Simulation summary

[r2SCAN on HSE06 geometries] corundum (aluminium oxide), missing Al atom, charge +3, spin 2, about C1 symmetry, nucleus: O with 1 O at 1.49 Å and 2 Al at 2.08 to 2.15 Å, 2.67 Å from the atom with the most spin (remark: a lower, rearranged state exists; the state is in doubt; the ground state is unsure; in a test radical the isotropic part was over 25% off the all-electron value): isotropic ¹⁷O hyperfine constant A_iso = -7.16 MHz, ¹⁷O dipolar hyperfine coupling T (A∥ = a_iso + 2T) = 2.83 MHz
[HSE06] monoclinic HfO2 (P21/c), Ti on Hf's site, charge -1, spin 1/2, about C1 symmetry, nucleus: O with 2 Hf at 2.00 to 2.09 Å and 1 Ti at 2.05 Å, 2.05 Å from the atom with the most spin: isotropic ¹⁷O hyperfine constant A_iso = 4.37 MHz, ¹⁷O dipolar hyperfine coupling T (A∥ = a_iso + 2T) = -2.17 MHz, quadrupolar coupling constant χ of oxygen-17 = 0.94 MHz, electric field gradient asymmetry parameter = 0.75, Voronoi atomic spin population ρ = 0.017 electrons, site-projected net spin of s character (PAW sphere) = -0.001 electrons
[DD-PBE0 on HSE06 geometries] β-gallia, Mn incorporated on the Ga sublattice, charge +1, spin 3/2, on the Ga site with 6 O at a mean 2.00 Å, about Cs symmetry, nucleus: O with 2 Ga at 1.87 to 2.00 Å and 1 Mn at 1.88 Å, 1.88 Å from the atom with the most spin, mean of 2 alike: isotropic ¹⁷O hyperfine constant A_iso = 0.04 MHz, ¹⁷O dipolar hyperfine coupling T (A∥ = a_iso + 2T) = 4.28 MHz, quadrupolar coupling constant χ of oxygen-17 = 5.98 MHz, Voronoi atomic spin population ρ = 0.004 electrons
[DD-PBE0 on HSE06 geometries] alpha-quartz SiO2 (P3221), B on Si's site next to a vacancy of O, charge 0, spin 1/2, about C1 symmetry, nucleus: O with 2 Si at 1.61 to 1.62 Å, 1.62 Å from the atom with the most spin, the higher in isotropic coupling's size of 2 such: isotropic ¹⁷O hyperfine constant A_iso = -90.9 MHz, ¹⁷O dipolar hyperfine coupling T (A∥ = a_iso + 2T) = -7.95 MHz, quadrupolar coupling constant χ of oxygen-17 = -5.57 MHz, Voronoi atomic spin population ρ = 0.056 electrons
[PBEsol on HSE06 geometries] Si2N2O (disilicon dinitride oxide) (Cmc21), missing O atom, charge +1, spin 1/2, about Cs symmetry, nucleus: O with 2 Si at 1.62 to 1.63 Å, 3.68 Å from the atom with the most spin, mean of 2 alike (remark: this charge is never the stable one): isotropic ¹⁷O hyperfine constant A_iso = -3.36 MHz, ¹⁷O dipolar hyperfine coupling T (A∥ = a_iso + 2T) = -0.51 MHz, quadrupolar coupling constant χ of oxygen-17 = -5.09 MHz, Voronoi atomic spin population ρ = 0.003 electrons
[HSE06] monoclinic zirconium oxide (P21/c), Ti incorporated on the Zr sublattice, charge +2, spin 1, about C1 symmetry, nucleus: O with 3 Zr at 2.02 to 2.24 Å, 2.73 Å from the atom with the most spin (remark: a lower, rearranged state exists): isotropic ¹⁷O hyperfine constant A_iso = -6.21 MHz, ¹⁷O dipolar hyperfine coupling T (A∥ = a_iso + 2T) = 2.98 MHz, quadrupolar coupling constant χ of oxygen-17 = -0.85 MHz, electric field gradient asymmetry parameter = 0.82, Voronoi atomic spin population ρ = 0.064 electrons, site-projected net spin of s character (PAW sphere) = 0.002 electrons
[r2SCAN on HSE06 geometries] bixbyite indium sesquioxide (Ia-3), complex formed by Ge incorporated on the In sublattice and the F interstitial, charge +1, spin 1/2, on the In site with 6 O at a mean 2.18 Å, about C1 symmetry, nucleus: O with 1 Ge at 2.00 Å and 3 In at 2.21 to 2.28 Å, 2.38 Å from the atom with the most spin (remark: a lower, rearranged state exists; in a test radical the isotropic part was over 25% off the all-electron value): isotropic ¹⁷O hyperfine constant A_iso = -33.2 MHz, ¹⁷O dipolar hyperfine coupling T (A∥ = a_iso + 2T) = -27.1 MHz
[PBEsol on HSE06 geometries] HfZrO4 (Pc), F on O's site, polar orthorhombic phase, Hf and Zr in alternate (001) planes, charge 0, spin 1/2, on the O site with 1 Hf and 2 Zr at a mean 2.11 Å, about C1 symmetry, nucleus: O with 2 Zr at 2.01 to 2.21 Å and 1 Hf at 2.09 Å, 2.21 Å from the atom with the most spin: isotropic ¹⁷O hyperfine constant A_iso = -2.94 MHz, ¹⁷O dipolar hyperfine coupling T (A∥ = a_iso + 2T) = -3.00 MHz, quadrupolar coupling constant χ of oxygen-17 = 1.30 MHz, Voronoi atomic spin population ρ = 0.049 electrons
[PBEsol on HSE06 geometries] antiferrodistortive strontium titanium oxide, missing Ti atom, charge -1, spin 1/2, about C1 symmetry, nucleus: O with 1 O at 1.32 Å, 1 Ti at 2.39 Å and 4 Sr at 2.74 to 2.84 Å, 1.32 Å from the atom with the most spin (remark: this charge is never the stable one; the state is in doubt; some of the distortion may be the host's own): isotropic ¹⁷O hyperfine constant A_iso = -19.6 MHz, ¹⁷O dipolar hyperfine coupling T (A∥ = a_iso + 2T) = -69.6 MHz, Voronoi atomic spin population ρ = 0.412 electrons
[PBEsol on HSE06 geometries] rutile titania, Cu incorporated on the Ti sublattice, charge -2, spin 1/2, about C2h symmetry, nucleus: O with 2 Ti at 1.82 to 1.91 Å and 1 Cu at 2.10 Å, 2.1 Å from the atom with the most spin, mean of 2 alike: isotropic ¹⁷O hyperfine constant A_iso = -18.0 MHz, ¹⁷O dipolar hyperfine coupling T (A∥ = a_iso + 2T) = -11.0 MHz, quadrupolar coupling constant χ of oxygen-17 = -2.45 MHz, Voronoi atomic spin population ρ = 0.067 electrons
[DD-PBE0 on HSE06 geometries] MgO (magnesia), C incorporated on the O sublattice, charge +2, spin 1, about C2v symmetry, nucleus: O with 1 C at 1.39 Å and 4 Mg at 1.96 to 2.38 Å, 1.39 Å from the atom with the most spin (remark: this charge is never the stable one): isotropic ¹⁷O hyperfine constant A_iso = -16.4 MHz, ¹⁷O dipolar hyperfine coupling T (A∥ = a_iso + 2T) = 11.2 MHz, quadrupolar coupling constant χ of oxygen-17 = -8.18 MHz, Voronoi atomic spin population ρ = 0.250 electrons
[r2SCAN on HSE06 geometries] wurtzite ZnO (P63mc), N on O's site next to interstitial Zn, charge +2, spin 1/2, about C1 symmetry, nucleus: O with 4 Zn at 1.92 to 2.02 Å, 3.22 Å from the atom with the most spin (remark: in a test radical the isotropic part was over 25% off the all-electron value): isotropic ¹⁷O hyperfine constant A_iso = -6.16 MHz, ¹⁷O dipolar hyperfine coupling T (A∥ = a_iso + 2T) = -7.98 MHz